{"formula": "the reaction Ir(Me-amd)(CO)2* → Ir(CO)2* + Me-amd* on Si-terminated IrSi(011) (axes b < a < c)", "case": "Me-amd: N,N'-dimethylacetamidinate", "xc": "rev-vdW-DF2", "length of the breaking Ir-N bond in the transition state [angstrom]": 2.69, "ν_imag of the transition state (magnitude, slab frozen) [cm-1]": 64, "Bader charge on the adsorbate in the transition state (net) [e]": -1.43, "ΔZPE‡ (forward) [eV]": -0.02}